Calculated properties

At the GGA-PBE level, Ta-site Nb in HfTaSe₄ [P-3m1, trigonal] (1 in every 4 substituted) shows a density of states N(E) averaged over approximately EF ± 0.4 eV of 0.356 states/eV per atom.
According to GGA-PBE, TiTaSi4 [Amm2] has a density of states N(E) averaged over approximately EF ± 0.4 eV of 0.406 states/eV per atom.
At the MS2 level, Hf₂TiN₃ [R32, rhombohedral] shows a density of states N(E) averaged over approximately EF ± 0.4 eV of 0.663 states/eV per atom.
According to r²SCAN, a neutral W vacancy defect (site 2 of 2) in ordered W₀.₇₅Mo₀.₂₅Si₂ [P2/m, monoclinic] (24-atom simulation cell) has a density of states N(E) averaged over approximately EF ± 0.4 eV of 0.090 states/eV per atom.
At the GGA-PBEsol level, full-Heusler Co₂ZrGa shows a density of states N(E) averaged over approximately EF ± 0.4 eV of 0.601 states/eV per atom, a spin polarisation of the electronic states near the Fermi level of 32.84 % and a max. atomic spin moment ms of 0.559 μ_B.
At the GGA-PBE level, V substituting for Sc in rock-salt ScN [Fm-3m] (1 in 16) (remark: doubtful) shows a density of states N(E) averaged over approximately EF ± 0.4 eV of 0.151 states/eV per atom and a spin polarisation of the electronic states near the Fermi level of 51.14 %.
At the r²SCAN level, O-site F (next to 1 Nb and 2 V) in Nb₂WVO₈ [P2/m, monoclinic] (12.5% F-doped) (remark: doubtful: the cell's symmetry or starting geometry may have kept it from a lower structure) shows a density of states N(E) averaged over approximately EF ± 0.4 eV of 0.364 states/eV per atom, a spin polarisation of the electronic states near the Fermi level of 30.44 %, a total spin moment per cell of 1.32 μ_B and a max. atomic spin moment ms of 1.350 μ_B.
At the GGA-PBEsol level, Ta2Nb2CN3 [P3m1] shows a density of states N(E) averaged over approximately EF ± 0.4 eV of 0.286 states/eV per atom.
According to GGA-PBEsol, RuCoNi₂Ge₄ [Pm, monoclinic] has a density of states N(E) averaged over approximately EF ± 0.4 eV of 0.428 states/eV per atom.
At the LDA level, NbMo₂ [P-3m1, trigonal] ((0001) biaxial strain ε = +2.4% (a {111} plane of the underlying cubic structure)) shows a density of states N(E) averaged over approximately EF ± 0.4 eV of 0.581 states/eV per atom.
According to optB88-vdW, a neutral C vacancy defect in LaBC [I4mm, tetragonal] (24-atom simulation cell) has a density of states N(E) averaged over approximately EF ± 0.4 eV of 0.390 states/eV per atom.
At the GGA-PBE level, Hf6ZrTiN8 [Fm-3m] shows a density of states N(E) averaged over approximately EF ± 0.4 eV of 0.331 states/eV per atom and an energy relative to the composition-weighted average of Hf₃ZrN₄ and Hf₃TiN₄ in their Pm-3m forms of -1.280 meV/atom.
According to WC, ordered CdSe₀.₂₅S₀.₇₅ [Pm-3m, cubic] (remark: doubtful) has a density of states N(E) averaged over approximately EF ± 0.4 eV of 0.106 states/eV per atom.
According to optB88-vdW, neutral O at an interstitial site in SnSi₂Ge₃ [P3m1, trigonal] (24-atom simulation cell) has a density of states N(E) averaged over approximately EF ± 0.4 eV of 0.074 states/eV per atom.
At the GGA-PBEsol level, Cr-site vanadium in rutile chromium dioxide (1 in every 8 substituted) shows a density of states N(E) averaged over approximately EF ± 0.4 eV of 0.361 states/eV per atom, a total spin moment per cell of 15 μ_B and a max. atomic spin moment ms of 1.790 μ_B.
At the GGA-PBEsol level, B-site C in Li₃Zr₂Ir₃B [R3m, rhombohedral] (1 in every 4 substituted) shows a density of states N(E) averaged over approximately EF ± 0.4 eV of 0.476 states/eV per atom.